Simulation summary

Within HISS, interstitial H adjacent to Mg at the Hf position (H_i–Mg_Hf) in HfZrO4 (HZO) [#7] (net spin 1 μB at charge -2 and 0 μB at charge -3) (remark: one charge is never the lowest (negative U); the pair isn't bound at some charges; one vibration describes it poorly; the host also self-traps holes; from an extrapolated curve; such barriers missed their lab check, and real ones can be far lower) is found to have an Eb (Marcus), hole capture, q = -3 of 0.06 eV.
Within RPBE on rescaled r²SCAN geometries, interstitial S in Ni2Al3 [P-3m1] (most stable site, S takes a site of Ni and pushes that atom out, S next to 7 Al, host Ni displaced off the lattice sites, S taken from S2 gas) (remark: not checked against measurements; the lowest interstitial has a host atom off its site, which may take a high barrier to reach; in the undisturbed crystal it would dissolve less, bind to vacancies more strongly and perhaps move faster) is found to have a solution energy E_sol excluding zero-point energy of 0.80 eV and an E_sol incl. r2SCAN ZPE of 0.83 eV.
Within r2SCAN, interstitial Cl in non-crystalline Ga-Zn oxide of metal ratio Ga:Zn = 1:5 (at a site where it rests at charge -1 as a chloride ion, with Cl bonded to Zn at 2.35 Å, Zn at 2.47 Å, Fermi level at the conduction band minimum, against ½Cl2) (remark: a learned potential made the glass; not checked against measurements; one site in one model; includes a lasting rearrangement of the glass) is found to have a formation energy in charge state -1 of -1.01 eV.
I transfer from adsorbed SiClI3 to the Mo/Si-terminated tetragonal MoSi2(110) surface to give SiClI2* and I* was studied in harmonic transition-state theory on optB88-vdW//rev-vdW-DF2 (remark: the same calculation in rev-vdW-DF2 missed its lab check on barriers; the barrier may be too low, as DFT didn't follow the whole path), where its log10 of the rate constant of the forward reaction in s⁻¹ at 200 °C equals 9.3, its log10 of the rate constant of the forward reaction in s⁻¹ at 300 °C equals 9.8, its log10 of the rate constant of the forward reaction in s⁻¹ at 400 °C equals 10.2, its log₁₀(k_−1/s⁻¹), reverse step, per site with θ = 1 for each reacting adsorbate, T = 300 °C equals 2.7 and its log10 of the fraction of gas-phase collisions with the surface that lead to reaction at 300 °C equals 0.0.